Computed values

[MS-PBEl] rhombohedral KPrO2 (space group No. 166): total magnetic moment per atom = 0.5 μB per atom
[HSE] monoclinic Mn2Ru5RhGa4 (space group No. 8), biaxially strained by +1% in the (010) plane (remark: not the ground state): total magnetic moment per atom = 0.5 μB per atom